HSE06 predicts that Cl substituting for O in spinel GeCu2O4 (I41/amd) (1 in 16) (remark: doubtful: it includes the strain energy of another functional's geometry) has a substitutional energy of 3.22 eV.
PBEsol gives Y substituting for La in LaPd7 (Fm-3m) (1 in 4) a substitutional energy of -0.33 eV.
HSE06 gives a substitutional selenium impurity at the nitrogen site (site 1 of 2) in cubic Mg3N2 (1-in-16 replacement) (remark: doubtful: it includes the strain energy of another functional's geometry) a substitutional energy of 1.86 eV.
HSE06 predicts that a substitutional sodium impurity at the calcium site in orthorhombic CaGeO3 perovskite (1-in-8 replacement) has a substitutional energy of 5.91 eV.
SevenNet-0 (machine-learned potential) gives a substitutional sulfur impurity at the selenium site (next to 2 Cd and 2 Mg) in Cd2MgSeTe2 (P1) (1-in-6 replacement) a substitutional energy of -0.09 eV.
PBEsol predicts that a substitutional arsenic impurity at the nitrogen site (5-fold site) in hexagonal Mg3BN3 (1-in-24 replacement) has a substitutional energy of 3.09 eV.
HSE06 gives S substituting for As in In4PAsSb2 (Amm2) (1 in 4) (remark: doubtful: it includes the strain energy of another functional's geometry) a substitutional energy of 0.22 eV.
SevenNet-l3i5+D3(BJ) (machine-learned potential) predicts that a substitutional selenium impurity at the sulfur site (site 8 of 8) in TiZr2HfS8 (P1) (1-in-16 replacement) has a substitutional energy of 0.53 eV.
PBEsol predicts that P substituting for Sb (6-fold site) in YPd6Sb4 (P-6m2) (1 in 12) has a substitutional energy of -0.30 eV.
HSE06 gives a substitutional chlorine impurity at the tellurium site (4-fold site) in AgPt4Te8 (I-4m2) (1-in-16 replacement) (remark: doubtful: it includes the strain energy of another functional's geometry) a substitutional energy of 0.14 eV.
LDA predicts that a substitutional aluminum impurity at the germanium site (9-fold site) in Ca5Ge3 (I4/mcm) (1-in-12 replacement) (remark: doubtful: it includes the strain energy of another functional's geometry) has a substitutional energy of 1.52 eV.
HSE06 gives a substitutional zirconium impurity at the titanium site (13-fold site) in In3Ti9O2 (P-3m1) (1-in-18 replacement) a substitutional energy of 0.10 eV.